Pt2SeS (P-4m2) was studied in HSE06 hybrid DFT, where its computed min. direct gap equals 1.53 eV, its density equals 10.36 g/cm³ and its E_hull (compound itself excluded from the hull) equals 15 meV per atom.
Within HSE06 hybrid DFT, KAg2SI (No. 42) is found to have a computed band gap Eg of 1.7 eV.
the thallium indium chloride Tl3InCl6 (No. 225) was studied in r2SCAN+rVV10, where its computed min. direct gap equals 2.79 eV.
Within r2SCAN meta-GGA, Ca(O2)2 (I4/mcm) is found to have a computed band gap Eg of 0.4 eV.
Within the learned potential PET-OMATPES, GdPt2Si (Pnma) is found to have a ΔE_MLIP (lowest alternative structure found minus the crystal, each at its MLIP-relaxed geometry) of 28 meV per atom.
Within r2SCAN meta-GGA, the barium ytterbium bismuth oxide Ba2YbBiO6 (No. 148) (remark: the magnetic order is undecided) is found to have a largest local moment of 0.93 μ_B, a saturation magnetization of 0.00 T and an energy change from FM to the most stable non-FM ordering of -1 meV per magnetic atom.
Within r2SCAN meta-GGA, the sodium lanthanum oxide NaLaO2 (No. 141) is found to have a computed min. direct gap of 3.74 eV.
Within r2SCAN meta-GGA, Li2RhBi intermetallic (No. 216) is found to have a density of 8.28 g/cm³, an E_hull (compound itself excluded from the hull) of 62 meV per atom, an E_coh of 3.12 eV per atom and a DOS at EF of 0.46 per eV per atom.
Within r2SCAN meta-GGA, Ca5Mg4In intermetallic (No. 83) is found to have an atomic volume of 31 Å³ per atom.
Within r2SCAN meta-GGA, the cesium hafnium sulfide Cs2HfS3 (No. 12) is found to have an atomic volume of 38 Å³ per atom.
Within r2SCAN meta-GGA, the lanthanum iron rhenium oxide La3Fe2Re2O12 (No. 1) (remark: the magnetic order is undecided) is found to have a largest local moment of 3.64 μ_B, a saturation magnetization of 0.24 T, a magnitude of the spin polarisation P at the Fermi energy of 100 % and an energy change from FM to the most stable non-FM ordering of 1.7 meV per magnetic atom.
ScAl intermetallic (No. 123) was studied in r2SCAN meta-GGA, where its magnetization M equals 0.0 μ_B/atom.
Th2TeI2 (R-3m) was studied in optB86b-vdW, where its monolayer ionization potential equals 4.17 eV, its vacuum level offset ΔE_vac between the two sides of an isolated layer equals 0.00 eV, its computed ΔEg (free-standing 1L − bulk) equals 0.00 eV, its isolated-layer net areal moment density m/A equals 0 μB per nm² and its E_exf equals 19.2 meV/Å^2.
RbAlAsH (P3m1) was studied in HSE06 hybrid DFT, where its computed band gap Eg equals 2.9 eV.
Rb2CrI2Cl2 (No. 64) was studied in r2SCAN+rVV10, where its E_form equals -1.6 eV per atom.
the magnesium chromium oxide MgCr2O7 (No. 40) was studied in DFT (PBE), where its atomic volume equals 32 Å³ per atom.
Within DFT (PBE), alarsite (AlAsO4) is found to have a magnetization M of 0.0 μ_B/atom.
Within r2SCAN meta-GGA, CsAs2F7 (No. 2) is found to have an E_form of -2.5 eV per atom.
Within r2SCAN+U, AgMnPdF5 (Pm) is found to have a largest local moment of 4.20 μ_B, a saturation magnetization of 0.00 T and an energy change from FM to the most stable non-FM ordering of -103 meV per magnetic atom.
the lithium palladium zinc germanide Li4PdZnGe2 (No. 115) was studied in r2SCAN meta-GGA, where its atomic volume equals 14 Å³ per atom.
Si2(CN2)N2 (No. 41) was studied in DFT (PBE), where its E_form equals -0.6 eV per atom.
PdHg2Pb2 (P4/mnc) (no spin) was studied in r2SCAN meta-GGA, where its atomic volume equals 26 Å³ per atom.
Within r2SCAN+U, Mn2Cr(PO4)2 (P21/c) is found to have a density of 3.65 g/cm³ and an E_hull (compound itself excluded from the hull) of 22 meV per atom.
Within r2SCAN+rVV10, Mn2O(OH)Br2 (Pm) is found to have an E_form of -1.4 eV per atom.